Task: estimate the DFT-LDA result for Al-site Ga (site 3 of 4) in ordered Sc₀.₅Al₀.₅N (No. 6) (1 of 8 replaced) (remark: doubtful: it includes the strain energy of another functional's geometry).
Answer: energy of substitution 2.0 eV

Q: What does hybrid DFT (HSE06) give for a neutral Sb vacancy (4-fold site) in Sr2Ir4SnSb3 (P-4m2) (30-atom cell)?
A: The N(E) within ~0.4 eV of E_F is 0.461 states/eV per atom.

Q: What does DFT (r2SCAN) give for the (100) facet of AuHfNb (No. 129) (6.8 Å thick)?
A: The specific surface energy is 2.3 J/m².

Task: estimate the SevenNet-l3i5 (machine-learned potential) result for ordered Na₀.₂₅Li₀.₇₅O (No. 12).
Answer: speed of sound (shear waves, polycrystal) 3.518 km s⁻¹ and Debye temperature from elastic constants 536.0 K

Task: estimate the MACE-MPA-0 (machine-learned potential) result for Al₆Co (No. 2).
Answer: cell volume per atom 15 Å³/atom

Task: estimate the HSE12 result for a film, in (110) orientation, of AlFeHfRh (about 9 Å thick, with indium in place of the outermost aluminum).
Answer: theoretical E_g 0.0 eV

Task: estimate the BEEF-vdW result for a neutral vacancy on the Co sublattice (site 3 of 3) in Co₃NiSi₆V₂ (No. 160) (supercell size: 36 atoms, reference: pure elements) (remark: doubtful: it includes the strain energy of another functional's geometry).
Answer: defect formation enthalpy ΔH_f 1.8 eV

Q: What does DFT (r2SCAN) give for the (100) surface of CsPb2F5 (I4/mmm) (9.4 Å film) (remark: doubtful: the cells may differ in a second way, such as a distortion that only some of them made, so their differences needn't come from the stated change)?
A: The electron affinity χ is 1.0 eV.

Task: estimate the r²SCAN+D3(BJ) result for the (110) surface of Ti3IrRh2 (P4/mmm) (8.2 Å film).
Answer: specific surface energy 2.6 J/m²

Task: estimate the OFR2 result for N substituting for O in Hf3ZrO (Pm-3m) (1 in 8) (remark: doubtful: it includes the strain energy of another functional's geometry).
Answer: energy of substitution 1.3 eV

Q: What does DFT (r2SCAN) give for Bi-site Sb in BiO₆Sr₃ (No. 148) (1 of 4 replaced)?
A: The a is 6.183 Å, the unit-cell parameter c is 14.66 Å, the average distance from the impurity site to the 6 nearest atoms is 1.991 Å and the ΔV_atom/V_atom is -1.547 %.

Q: What does PET-OMat-S (machine-learned potential) give for Au2Ag7 (P-31m)?
A: The formation energy from the elements is 0.0 eV/atom.

Task: estimate the hybrid DFT (HSE06) result for a sheet of ScSe2.
Answer: theoretical largest spacing between adjacent energy levels near the Fermi level 2.638 eV and theoretical electronic gap between occupied and empty levels 2.638 eV

Task: estimate the PET-OMat-S (machine-learned potential) result for Ga substituting for Sn in Sn2Ge5Si5 (P-4m2) (1 in 4).
Answer: energy of substitution -0.1 eV

Task: estimate the r²SCAN+rVV10 result for a neutral vacancy on the K sublattice (8-fold site) in CdCl₆K₄ (No. 167) (periodic cell with 44 atoms).
Answer: total spin magnetic moment of the cell 1 Bohr magnetons and largest on-site spin moment 0.070 Bohr magnetons

Q: What does hybrid DFT (HSE06) give for the (010) facet of AlB₂GaP₄ (No. 8) (3.5 Å thick)?
A: The electron affinity χ is 3.9 eV.

Q: What does TM give for the (010) facet of Se₃TaTl (No. 62) (7.2 Å thick)?
A: The theoretical E_g (direct) is 1.768 eV.

Q: What does r²SCAN+rVV10 give for Ni substituting for Pd (10-fold site) in ScPdSn (P-62c) (1 in 12)?
A: The energy of substitution is 0.8 eV.

Task: estimate the hybrid DFT (HSE06) result for a neutral H interstitial in Ba4SbS2 (P21/m) (28-atom cell).
Answer: N(E) within ~0.4 eV of E_F 0.406 states/eV per atom

Task: estimate the DFT (r2SCAN) result for Au-site Pd in AgAuCa₂ (No. 225) (1 of 8 replaced).
Answer: a 7.266 Å, average distance from the impurity site to the 8 nearest atoms 3.125 Å and ΔV_atom/V_atom -0.313 %

Q: What does DFT (PBEsol) give for S-site As (next to 1 Ag, 2 Y and 1 Zr) in AgS₄YZr (No. 74) (1 of 16 replaced)?
A: The energy of substitution is 2.8 eV.

Q: What does DFT (r2SCAN) give for Ru3Rh2Co5 (P3m1)?
A: The N(E) within ~0.4 eV of E_F is 1.059 states/eV per atom, the spin polarization around the Fermi energy is -10.92 % and the largest on-site spin moment is 1.985 Bohr magnetons.

Task: estimate the DFT (PBEsol) result for CoFeGaTa (No. 216).
Answer: N(E) within ~0.4 eV of E_F 0.602 states/eV per atom, spin polarization around the Fermi energy 50.27 %, largest on-site spin moment 0.578 Bohr magnetons, E_MCA (positive: easy axis, negative: easy plane) 0.000 meV per atom, K_u 0.000 MJ/m³ and orbital part of the moment on the most strongly magnetic element 0.000 Bohr magnetons

Q: What does DFT (PBEsol) give for GdYCuO4 (Cmcm)?
A: The cell volume per atom is 12 Å³/atom.